Computed values

When a surface Cu atom (bonded to 8 Cu, and to N of the adsorbate; 0.2 Å above the adsorbate-free surface's top heavy atom; one of 3 alike) beside reacted Sn(NMe2)4 (split into C6H18N3Sn (on Cu) and C2H6N (on Cu)) on pristine Cu(100) (surface coverage 0.99 nm⁻²) is calculated with r²SCAN on r²SCAN+rVV10 geometries (remark: other products may be lower), the ground-state Bader charge of Cu is 0.19 e and the atoms-in-molecules (AIM) charge on Cu with the core vacancy present and its charge counted is 0.69 e.